Computed values

[r2SCAN meta-GGA] Na5BrCl4 (space group R-3m), (10-17) surface: surface energy γ = 0.2 J/m2